DFT results

Crystal, Space group, Theory, Density of states within about 0.4 eV of the Fermi level [states/eV per atom], Spin polarisation near the Fermi level [%], Largest spin moment on one atom [μB], measured
manganese diselenide, "Pa-3, No. 205", DFT (PBEsol), 0.744, -86.65, 1.171, "MnSe2 (cubic, Pa-3): ordered moment = 5 μB (for Mn, 4.2 K)"